Computed values

| Formula | Case | Functional | Remark | Result |
|---|---|---|---|---|
| gaseous HfH2 | name: hafnium dihydride | ωB97M-V//ωB97X-D3(BJ) | spin-contaminated | positive-ion energy change on relaxing from the neutral's geometry -0.25 eV; energy of the optimised anion relative to the vertically formed anion -0.05 eV |
| gaseous PO2Br | name: bromodioxophosphorus | ωB97M-V//ωB97X-D3(BJ) | - | positive-ion energy change on relaxing from the neutral's geometry -0.18 eV; energy of the optimised anion relative to the vertically formed anion -1.41 eV |
| gaseous SeHI | name: hydridoiodoselenium | ωB97M-V//ωB97X-D3(BJ) | - | positive-ion energy change on relaxing from the neutral's geometry -0.05 eV; energy of the optimised anion relative to the vertically formed anion -1.10 eV |
| gaseous H2O | name: water | ωB97M-V//ωB97X-D3(BJ) | - | positive-ion energy change on relaxing from the neutral's geometry -0.10 eV |